DFT results

V_O near the HfO2/Si(001) interface (2.7 Å into the amorphous HfO2 from interface 1, the upper (001) face of Si against HfO2, total charge 0, reaction: the O vacancy + H2 → 2 H on its cations) was studied in r²SCAN+rVV10 (remark: one path at one site in one model; the start was held apart, and is no minimum; the H2 is bound to the site; not checked against measurements), where its E_FS − E_IS equals -2.07 eV. Within r²SCAN+rVV10, a Ge3≡Ge• dangling bond near the Al2O3/Ge(001) interface (0.7 Å into the Ge from interface 1, the upper (001) face of Ge against Al2O3, total charge 0, reaction: Ge-H + H′2 → Ge-H′ + HH′) (remark: one path at one site in one model; an end point may not be fully relaxed; the path dips below its start; not checked against measurements) is found to have an E_FS − E_IS of 0.00 eV. a C dangling bond (backed by three Si, a C adatom on the hollow site) near the interface of SiO2 on the polar faces of 4H-SiC (model 3) (0.5 Å into the amorphous SiO2 from interface 1, the Si face, (0001), of 4H-SiC against SiO2, total charge 0, reaction: C• + H2 → C-H + H) was studied in HSE06 (remark: one path at one site in one model; the reactants have a lower arrangement; the products have a lower arrangement; this method missed its lab check), where its E_FS − E_IS equals -0.36 eV. a Ge3≡Ge• dangling bond near the GeO2/Ge(001) interface (0.9 Å into the Ge from interface 1, total charge 0, reaction: Ge-F + H2O → Ge-OH + HF) was studied in HSE06 (remark: one path at one site in one model; an end point may not be fully relaxed; not checked against measurements), where its E_FS − E_IS equals 0.10 eV. V_N near the interfaces of SiO2 on polar-terminated Al0.25Ga0.75N (3.9 Å into the Al0.25Ga0.75N from interface 1, the metal face, (0001), of Al0.25Ga0.75N against SiO2, total charge +1, reaction: the N vacancy + H2 → 2 H on its cations) was studied in HSE06 (remark: one path at one site in one model; the H2 is bound to the site; an end point may not be fully relaxed; the path dips below its end; not checked against measurements), where its E_FS − E_IS equals -1.63 eV. Within r²SCAN+rVV10, near-interface V_O, SiO2 on Si-strained Si0.5Ge0.5(001) (2.0 Å into the amorphous SiO2 from interface 1, total charge 0, reaction: Si-Si + HF → Si-F + H-Si) (remark: one path at one site in one model; an end point may not be fully relaxed; the path dips below its end; the products have a lower arrangement; not checked against measurements) is found to have an E_FS − E_IS of -0.58 eV. an O-vacancy center near the dielectric/semiconductor interface of HfO2/SiO2/s-Si0.75Ge0.25(001) (strained to Si) (2.6 Å into the amorphous SiO2 from interface 1, the upper (001) face of Si0.75Ge0.25 against SiO2, total charge 0, reaction: among the atoms of Si-Si + H2O, a step that breaks Si-H and O-H and forms Si-H and O-H) was studied in RPBE (remark: one path at one site in one model; not checked against measurements), where its E_FS − E_IS equals -0.02 eV.